Computed values

GeTaCSn [Pmm2], at 5 GPa
functional: GGA-PBE
unit-cell edge length a: 3.228 Å
unit-cell parameter b: 3.711 Å
c-axis lattice parameter: 6.360 Å
theoretical density: 8.376 g/cm3
avg. NN distance rNN: 2.232 Å
smallest first-neighbour distance of tantalum: 2.061 Å